Crystal & Space group & Functional & Result \\
\hline
Cu$_{2}$MgF$_{8}$ & P2$_{1}$/c & r²SCAN & Fröhlich α (electrons) 4.93; electron polaron stabilization energy 229 meV; mean energy of the longitudinal polar phonons 45 meV \\
MgZnO$_{2}$ & Pmc2$_{1}$ & r²SCAN & Fröhlich α (electrons) 1.13; electron polaron stabilization energy 88 meV; electron polaron mass 0.37 m₀; dimensionless Fröhlich hole–phonon coupling constant 3.97; E$_{b}$ (hole polaron) 325 meV; hole polaron effective mass 12 m₀ \\